Calculated properties

Task: estimate the DFT (LDA) result for KCuTiN2 (P-4m2) (+0.5% biaxial strain in the (001) plane) (remark: doubtful).
Answer: avg. in-plane stress (+ = tension) 1.442 GPa